Calculated properties

Calculations on the reaction O-Ta(NMe2)4* → O-TaH(NMe2)3* + MeN=CH2 (β-hydride elimination; following O-H* + Ta(NMe2)5 → O-Ta(NMe2)4* + HNMe2; the grafted Ta is bonded to one O of the surface) on α-cristobalite SiO2(101) surface with 4.9 single silanol groups/nm² (A_cell = 1.63 nm²) with RPBE//r2SCAN+rVV10 (remark: not checked against measurements; a lower path may exist; the saddle may be that of another motion) yield an Ea of 1.82 eV, a reverse barrier from the adsorbed products of 0.12 eV and a maximum rise in energy from any state to a later one on the full reaction and desorption profile of 1.82 eV.